Calculated properties

Task: estimate the r2SCAN+rVV10 result for a surface Cu atom (bonded to 9 Cu, and to Cl of the adsorbate; level with the adsorbate-free surface's top heavy atom; one of 9 alike) beside reacted AsCl3 (split into As (on Cu) and 3 × Cl (on Cu)) on clean (111) surface of copper (coverage 1.14 per nm²) (remark: other products may be lower).
Answer: shortest Cu–Cu bond 2.48 Å, longest Cu-Cu bond distance 2.54 Å and length of the Cu-Cl bond to the adsorbed species 2.38 Å